Computed values

HISS run on N_O defect near the interface between amorphous Al2O3 and the amorphous In3GaZn2O8 beneath it, z = 0.1 Å into a-In3GaZn2O8 (z = 0 at interface 1), bonding neighbors: 1 Al, 1 Ga, 1 In (remark: one site in one model; shallow levels aren't counted; includes a wider rearrangement of the stack; a more oxidized form may be more stable; its depth differs with its charge) finished: stable charge state at the a-In3GaZn2O8 VBM = 5 e, stable charge state at the CBM of amorphous In3GaZn2O8 = -1 e